DFT results

crystal	case	theory	remark	core-level N 1s binding-energy shift (relative to N bonded to 2 C and Hf in gaseous Hf(NEt2)4) [eV]
OH-terminated amorphous SiO2 (4.1 OH nm⁻²)	N atom (in C16H41HfN4; bonded to 2 C and Hf; N-C 1.45 to 1.46 Å, N-Hf 2.08 Å; one of 2 alike) of reacted Hf(NEt2)4 (turned into C16H41HfN4 (with H from the slab, on O)), adsorbate coverage of 0.34 per nm²	HSE06 ΔSCF on r2SCAN+rVV10 geometries	not checked against measurements; one small patch, and a learned potential made the glass; the surface is metastable, as it has a lower form; other products may be lower	-0.14